| formula | space group | case | functional | remark | result |
|---|---|---|---|---|---|
| ligand-exchange intermediate for TiI4(g) + Al(CH3)2Cl(g) → TiClI3(g) + Al(CH3)2I(g) | - | spin singlet, original and newly formed bonds coexisting | ωB97X-D3(BJ) | - | r(Ti–I) of the scissile bond 2.71 Å; Mayer bond order for the titanium–iodine bond that undergoes cleavage in the reaction 0.82; r(Al–Cl) of the scissile bond 2.27 Å; Mayer bond order for the aluminum–chlorine bond that undergoes cleavage in the reaction 0.64; Ti–Cl distance (bond formed in the reaction) 2.48 Å; MBO(Ti–Cl) for the bond formed during the reaction 0.61 |
| monoclinic-phase (001) HfO2 on top of a-SiO2 | - | Hf atom (bonded to 5 O at 2.04 to 2.17 Å and 1 Si at 2.79 Å; 2.1 Å from the defect's centre; 1.2 Å into the monoclinic HfO2 from the interface) at an O vacancy (charge 0; 0.5 Å into the monoclinic HfO2 from the interface) in a stack | PBEsol ΔSCF on HSE06 geometries | atoms' shifts narrowly missed their lab check; one small model of the interface; the frozen core made Hf's shifts 21% too large in test molecules | Hf 4f XPS chemical shift from the mean line inside the monoclinic HfO2 layer of the defect-free stack 0.12 eV; Hf 4f initial-state BE shift relative to the average for atoms inside pristine monoclinic HfO2 0.21 eV; core-hole screening contribution to the Hf 4f binding energy shift, referenced to the average over interior sites of defect-free m-HfO2 -0.09 eV |
| InFBr⁻ formation by electron attachment to gas-phase InFBr2 with loss of a neutral bromine atom | - | - | B2GP-PLYP-D3(BJ)//ωB97X-D3(BJ) | not checked against measurements | thermochemical threshold E_th(0 K) -0.17 eV |
| layered hexagonal (held flat) AlN with La on 16.7% of the cation sites | - | clamped to the wurtzite phase's (0001) plane at +2% biaxial strain, one quasi-random Al40La8N48 cell | HSE06 on r2SCAN+rVV10 geometries | not checked against measurements | total energy relative to the wurtzite-structure film 344.9 meV per formula unit |
| isolated neutral O–Cl atom pair | - | lowest electronic state found, unrestricted calculation | scalar-relativistic r2SCAN | - | ⟨S²⟩ value at R = 0.1 Å 0.75; ⟨S²⟩ value at R = 0.125 Å 0.75; ⟨S²⟩ value at R = 0.15 Å 0.75; ⟨S²⟩ value at R = 0.2 Å 0.75; ⟨S²⟩ value at R = 0.25 Å 0.75; ⟨S²⟩ value at R = 0.3 Å 0.75 |
| the gas-phase ion-pair formation e⁻ + RhF(CO)2 → Rh(CO)2⁺ + F⁻ + e⁻ | - | - | PBE0-D3(BJ)//ωB97X-D3(BJ) | not checked against measurements; a ground state's spin is unsure | thermochemical threshold E_th(0 K) 8.94 eV |
| amorphous InGaZnO_x (In/Ga/Zn molar ratio 4/1/1) | - | O atom (bonded to 3 In and 1 Zn; 3.34 Å from the defect) at an O vacancy holding one H (charge +1; as H on metal; the missing O was bonded to 3 In and 1 Ga; nearest metals In at 2.2 Å, In at 2.3 Å, Zn at 2.8 Å, In at 2.8 Å and Ga at 3.3 Å) | LAK on r2SCAN geometries | such values missed their lab check; a learned potential made the glass; the sign means little, as η is near 1 | ¹⁷O quadrupolar coupling constant C_Q 1.84 MHz |
| amorphous InZnO_x (In/Zn = 1/3) | - | O atom (bonded to 4 Zn; 2.38 Å from the defect) at interstitial H (charge +1; as a hydroxyl; nearest metals Zn at 2.2 Å, Zn at 2.3 Å, In at 2.7 Å, In at 2.8 Å and Zn at 2.9 Å) | HSE06 on r2SCAN geometries | such values missed their lab check; a learned potential made the glass | ¹⁷O quadrupolar coupling constant C_Q 2.10 MHz |
| nonpolar layered hexagonal Al0.75Sc0.25N with its layers held flat and zinc substituting for 4.17% of the cations and oxygen for 4.17% of the anions | - | cell and ions relaxed to zero stress, single Al34Sc12Zn2N46O2 SQS cell | r2SCAN+rVV10 | not checked against measurements | lattice constant a 3.396 Å; unit-cell dimension along the c axis 4.270 Å |
| zinc-blende InP | - | oxygen-on-phosphorus substitution, charge 0, spin 1/2, about Td symmetry, nucleus: P with 4 In at 2.56 Å, 10.22 Å from the atom with the most spin, mean of 4 alike | PBEsol on HSE06 geometries | the isotropic part lacks core polarization; in a test radical the isotropic part was over 25% off the all-electron value | isotropic component of the phosphorus-31 hyperfine tensor 5.09 MHz; b(³¹P) (A∥ = a + 2b) 0.07 MHz |
| beta-Si3N4 | - | boron–phosphorus complex (B_Si–P_Si), charge +1, spin 1/2, about C1 symmetry, nucleus: N with 1 B at 1.71 Å and 2 Si at 1.82 Å, with the most spin | DD-PBE0 on HSE06 geometries | - | ¹⁴N isotropic hyperfine coupling constant 31.3 MHz; nitrogen-14 anisotropic hyperfine parameter (A∥ − a)/2 36.5 MHz; C_Q(¹⁴N) 3.24 MHz; spin density integrated over the atom's Voronoi cell 0.733 electrons |
| gas-phase reaction GaMe2(OSiH3) → GaMe(OSiH3) + Me | - | - | PBE0-D3(BJ) | - | reactant Ga-C distance to the leaving group 1.947 Å; Wiberg-Mayer bond order to the leaving group (total) 0.88; k_rel (relaxed force constant) of the bond undergoing dissociation 240 N/m; Σq_Bader over the atoms of the leaving ligand, reactant state -0.39 e; electronic dissociation energy with fragments kept at their geometries in the reactant 354 kJ/mol |
| surface decomposition of MoH2* to MoH* + H* on the Si termination of Mo3Si(110) | - | - | harmonic transition-state theory on rev-vdW-DF2 | this method missed its lab check on barriers | log10(k_f/s⁻¹) at 200 °C 10.9; log10(k_f/s⁻¹) at 300 °C 11.3; log10(k_f/s⁻¹) at 400 °C 11.6 |
| gaseous Ru(CO)4(N2) | - | name: tetracarbonyl(dinitrogen)ruthenium | binary-encounter-Bethe (BEB) theory on Hartree-Fock orbitals with an ωB97M-V threshold | not checked against measurements; Hartree-Fock's electronic state may differ from DFT's | electron-impact total ionization cross section (TICS) at 10 eV 0.546 Å²; electron-impact total ionization cross section (TICS) at 12 eV 1.17 Å²; electron-impact total ionization cross section (TICS) at 15 eV 2.27 Å²; electron-impact total ionization cross section (TICS) at 20 eV 4.48 Å²; electron-impact total ionization cross section (TICS) at 30 eV 9.90 Å²; electron-impact total ionization cross section (TICS) at 50 eV 15.2 Å² |
| B-Ta2O5 | C2/c | Se on O's site, on the 8f site with 2 Ta neighbours at a mean 1.92 Å | DFT-HSE06 | an unsure finite-size correction; the host's gap is unsure | E(6+/4+) - E_VBM 1.97 eV; E_CBM - E(6+/4+) 2.79 eV |
| amorphous form of InGaZnO4 | - | O atom (bonded to 2 In and 1 Zn; 3.18 Å from the defect) at an O vacancy (charge 0; the missing O was bonded to 1 In, 1 Ga and 1 Zn; nearest metals In at 1.8 Å, Zn at 1.9 Å, Ga at 2.3 Å, In at 2.9 Å and In at 3.5 Å) | LAK on r2SCAN geometries | such values missed their lab check; a learned potential made the glass | ¹⁷O quadrupolar coupling constant C_Q 4.36 MHz |
| vapor-phase oxidative addition (OA) step MoCl4 + NH3 → MoH(NH2)Cl4 | - | - | PW6B95-D3(BJ)//ωB97X-D3(BJ) | the same calculation in ωB97M-V missed its lab check on transition metals' reaction enthalpies; a species has a lower, rearranged form | Δ_rH(298 K) 110.1 kJ/mol |
| amorphous SiO2 with 4.1 OH per nm² | - | WCl5 adsorbed, 1.45 nm² cell, gas at 10 Pa | transition-state theory on rev-vdW-DF2//r2SCAN+rVV10 | not checked against measurements; one patch of a glass that a learned potential made; the slab has a lower form | log10 θ_eq of the intact molecule at 250 °C, neglecting reactions -5.2 |
| Ir(111) with 3.9 Cl per nm² on its terrace | - | etch step *IrCl2 + *Cl → IrCl3(g) (the Ir is an adatom, and takes Cl from the terrace), 1.02 nm² cell | rev-vdW-DF2//r2SCAN+rVV10 | not checked against measurements | activation energy E_a 0.55 eV; reverse barrier from the adsorbed products 0.64 eV |
| half-monolayer (2×1) phase of O in triply coordinated sites on Mo(110) | - | C atom (bonded to H and 2 N) of intact adsorbed imidazole, θ = 0.89 nm⁻² | r2SCAN+rVV10 | at best metastable, as a reacted form is lower | interatomic distance between bonded C and H atoms 1.08 Å; interatomic distance between bonded C and N atoms 1.34 Å; height along the surface normal, measured from the adsorbate-free slab's topmost heavy atom 1.6 Å |
| amorphous Al2O3 with 7.2×10¹⁴ OH/cm² | - | tricarbonyl(cycloheptatriene)molybdenum adsorbed on a full inhibitor layer of butylphosphonic acid (bound by BuPO3H2 + OH* → PC4H10O3* + H2O; 5.4 per nm²), less one molecule per cell,, 1.11 nm² supercell | transition-state theory on optB88-vdW//r2SCAN+rVV10 | not checked against measurements; one patch of a glass that a learned potential made; the reference layer relaxed to a lower form; the slab has a lower form; with estimated vibrations | Arrhenius activation energy for molecular desorption (250 °C) 0.89 eV; log10 of the first-order rate constant for molecular desorption in s⁻¹ at 150 °C 7.3; log10 of the first-order rate constant for molecular desorption in s⁻¹ at 250 °C 9.4; log10 of the first-order rate constant for molecular desorption in s⁻¹ at 350 °C 10.7 |
| shorted MIM structure with rhodium-terminated RhAl(001) plates and a (001)-oriented P4mm BaTiO3 insulator | - | 17 cation planes thick, ending in BaO, CsCl-type RhAl strained to fit the film, abrupt single-domain model, at the interface that the polarization points away from | r2SCAN+rVV10 | not checked against measurements; the electrode is strained by up to 5.7% | interfacial separation (outermost film cations to first electrode plane) 2.59 Å; electrode rumpling (first atomic layer) 0.24 Å; Bader charge per unit area of the electrode half nearer the interface 0.80 e/nm²; average atoms-in-molecules (AIM) charge q(O) of the film's outermost oxygen -1.24 e; maximum height of the film's O atoms above its outermost cation plane 0.34 Å |
| reaction Al(Me-amd)* → Al* + Me-amd* on Rh(111) | - | Me-amd: N,N'-dimethylacetamidinate | r2SCAN+rVV10//rev-vdW-DF2 | this method puts whole depositions too far uphill; the slab's lower magnetic state isn't used | ΔE_r (each adsorbed species calculated separately) 0.47 eV |
| 4H-SiC | - | iron at an interstitial site, 4H, q = -2, n_def = 1×10²⁰ cm⁻³, without phonon-carrier scattering, isotropic average | HSE06 (partly with r2SCAN force constants) + T-matrix and Boltzmann transport | the same calculation in r2SCAN missed its lab check on dopants that give free carriers; the defect's scattering is probably a little low; from a small supercell, whose images affect the defect strongly | decrease in the lattice contribution to the thermal conductivity at 300 K 56 %; increase in thermal resistivity at 300 K 2.7 m K/kW |
| amorphous InGaZnO_x (In/Ga/Zn molar ratio 10/1/1) | - | O atom (neighbours In at 2.11 Å (which has 5 O), In at 2.12 Å (6 O), In at 2.14 Å (6 O); 2.59 Å from the defect) at interstitial H (charge -1; as H on metal; nearest metals Zn at 1.8 Å, In at 2.0 Å, In at 2.1 Å, Zn at 3.2 Å and In at 3.3 Å) | DFT-r2SCAN | such values missed their lab check; a learned potential made the glass; usually not the lowest form at this charge | ¹⁷O quadrupolar coupling constant C_Q 3.09 MHz; EFG asymmetry parameter η 0.71 |
| reaction MoI* + H* → Mo* + HI* on Mo/N-terminated β-Mo2N(001) | - | - | RPBE//rev-vdW-DF2 | this method puts whole depositions too far uphill | ΔE_r (each adsorbed species calculated separately) 2.13 eV |
| Al in place of Hf paired with a vacancy of O at the 180° domain wall on (100) in polar orthorhombic (Pca21) HfO2 | - | with the tetragonal pattern reversed and the polar layers in register, charge +1, defect at (0, 0, 0) and (-0.25, -0.25, 0.25) of the non-polar parent's cell, 3-fold O site, one defect per 51 Å² of wall, wall moving with oxygen crossing the cation plane | HSE06 on r2SCAN+rVV10 geometries | not checked against measurements | barrier to domain-wall motion in the defect-free reference, same wall area 0.097 eV |
| decomposition of adsorbed SiI2N(C(CH3)(NCH(CH3)2))(CH(CH3)2) to adsorbed SiIN(C(CH3)(NCH(CH3)2))(CH(CH3)2) and an adsorbed iodine atom on the Ni termination of δ-Ni2Si(100) (indexed with b < a < c) | - | - | RPBE//rev-vdW-DF2 | - | activation barrier relative to the adsorbed reactant 0.25 eV |
| amorphous InGaZnO_x (In/Ga/Zn molar ratio 3/1/1) | - | In atom (bonded to 5 O; 3.99 Å from the defect) at interstitial H (charge +1; as a hydroxyl; nearest metals Ga at 2.5 Å, Zn at 2.6 Å, In at 2.7 Å, In at 2.9 Å and In at 3.1 Å) | LAK on r2SCAN geometries | such values missed their lab check, which had only other elements; a learned potential made the glass | quadrupole coupling constant C_Q of ¹¹⁵In 311 MHz |
| the gas-phase dissociative ionization e⁻ + ZrH2Cl2 → ZrH2Cl⁺ + Cl + 2 e⁻ | - | - | ωB97M-V//ωB97X-D3(BJ) | not checked against measurements | thermochemical threshold E_th(0 K) 12.69 eV |
| SiHCl3 adsorbed on Mo/Si-terminated tetragonal MoSi2(110) | - | - | detailed balance with unit sticking on RPBE//rev-vdW-DF2 | the same calculation in rev-vdW-DF2 missed its lab check on binding energies | log10 of the desorption rate constant in s⁻¹ at 200 °C 9.8; log10 of the desorption rate constant in s⁻¹ at 300 °C 10.9; log10 of the desorption rate constant in s⁻¹ at 400 °C 11.7 |
| isolated HfO2(111) slab of 5 cation planes constructed from the rhombohedral R3 phase | - | hkl for a 5.1 × 5.1 × 5.1 Å cell, 1 × (F⁻ added on the + face, O → F on the − face) per 44 Å² cell | r2SCAN+rVV10 | not checked against measurements; it may have no barrier to the lower form; only metastable | mean bond length of F bound to 1 cation (at the polarization's positive face) 1.93 Å; mean Bader charge of F bound to 1 cation (at the polarization's positive face) -0.71 e; mean bond distance from O to its 2 nearest-neighbor cations at the surface the polarization points toward 1.98 Å; average net atomic charge (Bader) of oxygen with 2 cation neighbors at the polarization's positive face -1.24 e; mean bond distance from O to its 3 nearest-neighbor cations at the surface the polarization points toward 2.14 Å; average net atomic charge (Bader) of oxygen with 3 cation neighbors at the polarization's positive face -1.33 e |